Simulation summary

Task: estimate the DFT (PBEsol) result for TiNiSi (F-43m).
Answer: unit-cell edge length a 5.521 Å, calculated density 5.316 g/cc, average distance from each atom to its closest neighbor 2.390 Å and minimum atomic pair distance r_min 2.390 Å

Q: What does DFT (PBEsol) give for Al2GaInO6 (R3)?
A: The elastic Debye temperature θ_D is 656.7 K.

Q: What does DFT-LDA give for a two-dimensional crystal of 4H-gallium(II) selenide (1L) (remark: doubtful: it includes the strain energy of another functional's geometry)?
A: The E_f is -0.54 eV atom⁻¹.

Task: estimate the PBE+D4 result for a neutral Zn vacancy (site 3 of 5) in CdZn5O6 (P3m1) (48-atom cell) (remark: doubtful: the moment doesn't fit the electron count, so bands are partly filled on this k-mesh).
Answer: total spin moment per cell 1.511 μ_B and largest atomic spin magnetic moment 0.280 μ_B

Q: What does DFT (PBEsol) give for the (010) surface of HfZrO4 (P21/m) (5.4 Å film)?
A: The average distance from each atom to its closest neighbor is 2.066 Å, the vertical distance between the film's topmost and bottommost nuclei is 4.615 Å and the minimum atomic pair distance r_min is 2.013 Å.

Task: estimate the AM05 result for the (11-20) surface of Cd2Hg2SeTe3 (P3m1) (11.3 Å film).
Answer: CBM depth below vacuum 4.12 eV

Q: What does PET-OMAD-S (machine-learned potential) give for In6Sn (C2/m) (remark: doubtful: it relaxed to a cell whose proportions differ from the given one's by over 8%)?
A: The atomic volume is 25.8 Å³/atom.

Task: estimate the DFT (PBEsol) result for a neutral Si vacancy (site 1 of 8) in Si4C (Cm) (30-atom cell, Si-rich).
Answer: defect formation enthalpy ΔH_f 0.19 eV